At the r2SCAN+rVV10 level, Er-doped antipolar orthorhombic Pbca HfO2 with 6.25% Er on the cation sites and 1.56% charge-compensating O vacancies on the O sites (clamped to the polar phase's (001) plane at +2% biaxial strain, in its own lowest orientation, one quasi-random Hf30Er2O63 cell) shows an ECN(Er) of 6.9, a mean bond length of erbium atoms of 2.293 Å, an ECN(Hf) of 6.6, a mean bond length of hafnium atoms of 2.140 Å, an ECN(O) of 3.4 and a mean bond length of oxygen atoms of 2.144 Å.